Calculated properties

KPb2Br5 (I4/mcm) / r2SCAN+rVV10 / nearest neighbours (Pb–Br): 2.92 Å / nearest neighbours (K–Br): 3.51 Å
Bi2TeO6 (P2_1/c) / r²SCAN (remark: without LO-TO splitting) / top optical phonon: 691 cm-1
SnWO4 (P21/c), at 300 K / r²SCAN / lattice thermal conductivity within one 100 nm grain (a): 1.1 W/(m K) / lattice thermal conductivity within one 100 nm grain (b): 1.6 W/(m K) / lattice thermal conductivity within one 100 nm grain (c): 1.1 W/(m K)
GeIr2Se5 (P2/m), electrons / r2SCAN+SOC (remark: The undoped crystal's own electrons and holes change the coefficient by 10 μV/K or more up to 10¹⁸ per cm³ at 600 K and up to 10¹⁹ at 900 K, and the second set's often at heavier doping and lower temperature too. Those values hang on the gap, and on giving electrons and holes the same relaxation time. r2SCAN usually makes a gap too narrow. HSE06 gives these bands a gap of 1.30 eV) / Seebeck coefficient at 900 K (doping 1e+18 per cm³): -277 μV/K / Seebeck coefficient at 900 K (doping 1e+19 per cm³): -406 μV/K / Seebeck coefficient at 900 K (doping 1e+20 per cm³): -247 μV/K / Seebeck coefficient at 900 K (doping 1e+21 per cm³): -90 μV/K